When YPdSi2 in Pnma is calculated with r2SCAN meta-GGA, the average interband ε₂ between 800 and 2500 nm is 24.
We ran r2SCAN meta-GGA on CoMnCaC₂ in I4̄m2 and found that its average interband ε₂ between 800 and 2500 nm is 19.
We ran r2SCAN meta-GGA on Co₄Y₃B₄N₃ in I4/mmm and found that its average interband ε₂ between 800 and 2500 nm is 26.
When Au₇Ba₂Ge in P4̄m2 is calculated with r2SCAN meta-GGA, the average interband ε₂ between 800 and 2500 nm is 30.
When AlZnMn₄C₂ in P6̄m2 is calculated with r2SCAN meta-GGA, the average interband ε₂ between 800 and 2500 nm is 42.
When Y6Rh2Te3S in C2/m is calculated with r²SCAN+rVV10, the average interband ε₂ between 800 and 2500 nm is 16.
We ran r2SCAN meta-GGA on Hf6ZnSn2 in P-62m and found that its average interband ε₂ between 800 and 2500 nm is 24.
When Ir₂WTi₃ in Cmmm is calculated with r2SCAN meta-GGA, the average interband ε₂ between 800 and 2500 nm is 40.
We ran r2SCAN meta-GGA on Y2MgIr4Ga3 in P-4m2 and found that its average interband ε₂ between 800 and 2500 nm is 30.
When V₂TaHfGe₂ in P4mm is calculated with r2SCAN meta-GGA, the average interband ε₂ between 800 and 2500 nm is 41.
We ran r2SCAN meta-GGA on La2RuIr3Si4 in P-4m2 and found that its average interband ε₂ between 800 and 2500 nm is 31.
When Zr₅Sb₃N in P6₃/mcm is calculated with r2SCAN meta-GGA, the average interband ε₂ between 800 and 2500 nm is 35.